Simulation summary

formula  space group  case  theory  remark  result
hafnium zirconate  Pc, no. 7  hafnium-site germanium, net spin moment: 1 μB for charge -1, 0 μB for charge -2  HSE06 hybrid DFT  one charge is never the lowest (negative U); the host also self-traps holes; such barriers missed their lab check, and real ones can be far lower  classical hole capture barrier at charge -2 from the configuration coordinate diagram 1.37 eV; Marcus barrier for hole capture in charge state -2 1.07 eV
rutile TiO2  P42/mnm  Re on Ti's site, net spin 1 μB at charge +2 and 2 μB at charge +1, in a metastable form at charge +1  DD-r2SCAN  depends on the cell's size; the host also self-traps holes; such barriers missed their lab check, and real ones can be far lower  classical hole capture barrier at charge +1 from the configuration coordinate diagram 0.57 eV; Marcus barrier for hole capture in charge state +1 0.58 eV
wurtzite AlN  P63mc  Pd on Al's site, net spin 2 μB at charge -1 and 1 μB at charge -2  r2SCAN meta-GGA  from an extrapolated curve; such barriers missed their lab check, and real ones can be far lower  E_b,n (classical, CC diagram, q = -1 before capture) 0.94 eV; classical hole capture barrier at charge -2 from the configuration coordinate diagram 2.09 eV
magnesium monoxide  -  magnesium-site technetium, net spin moment: 2 μB for charge +1, 1 μB for charge 0  r2SCAN meta-GGA  the carrier changes its orbital on the way; from an extrapolated curve; such barriers missed their lab check, and real ones can be far lower  E_b,n (classical, CC diagram, q = +1 before capture) 0.26 eV; classical hole capture barrier at charge 0 from the configuration coordinate diagram 1.10 eV
alpha-quartz silicon(IV) oxide  -  phosphorus-hydrogen pair (P_Si–H_i), net magnetization 1 μB (q = -1), 0 μB (q = -2), metastable geometry for q = -1  HISS  one charge is never the lowest (negative U); the pair isn't bound at some charges; such barriers missed their lab check, and real ones can be far lower  E_b,n (classical, CC diagram, q = -1 before capture) 0.27 eV; Marcus barrier height for electron trapping at the defect with charge -1 0.30 eV; Marcus barrier for hole capture in charge state -2 1.97 eV
monoclinic zirconium(IV) oxide  -  interstitial nitrogen, net spin moment: 0 μB for charge +3, 1 μB for charge +2  DD-r2SCAN  from an extrapolated curve; such barriers missed their lab check, and real ones can be far lower  E_b,n (classical, CC diagram, q = +3 before capture) 2.10 eV
gallium mononitride  -  beryllium-vacancy pair (Be_Ga–V_Ga), net magnetization 1 μB (q = +1), 0 μB (q = 0), metastable geometry for q = 0  HISS  the same atoms are lower as another defect; from an extrapolated curve; such barriers missed their lab check, and real ones can be far lower  classical hole capture barrier at charge 0 from the configuration coordinate diagram 0.72 eV
β-trisilicon tetranitride  -  germanium-hydrogen pair (Ge_Si–H_i), net magnetization 1 μB (q = -2), 0 μB (q = -3), metastable geometry for q = -3  HSE06 hybrid DFT  it has rearranged away from the named sites; one charge is never the lowest (negative U); the pair isn't bound at some charges; such barriers missed their lab check, and real ones can be far lower  E_b,n (classical, CC diagram, q = -2 before capture) 0.27 eV; Marcus barrier height for electron trapping at the defect with charge -2 0.25 eV